First-principles data

We ran DFT-r2SCAN on the (101) surface of tetragonal La-Ni-In compound La2Ni2In in P4/mbm (d_slab = 6.9 Å) and found that its density of states within about 0.2 eV of the Fermi level is 0.626 states/eV per atom.
We ran DFT-PBE on orthorhombic tantalum tungsten nitride TaWN2 in Pmn21 and found that its density of states within about 0.2 eV of the Fermi level is 0.500 states/eV per atom.
We ran DFT-PBEsol on the (110) surface of cubic Li-Au compound Li3Au in Fm-3m (d_slab = 13.2 Å) and found that its density of states within about 0.2 eV of the Fermi level is 0.348 states/eV per atom.
When a sheet of SnSiTe in P4/nmm (2 layers) is calculated with r²SCAN+rVV10, the density of states within about 0.2 eV of the Fermi level is 0.417 states/eV per atom.